{"formula": "orthorhombic Mg3Te8Zn5", "sg": "Pmm2", "case": "Pmm2 configuration, 25% heteroatomic pairs", "xc": "PBE", "remark": "doubtful: it includes the strain energy of another functional's geometry", "E − E(Pmm2 order, 54% unlike pairs) [meV per atom]": -5.785}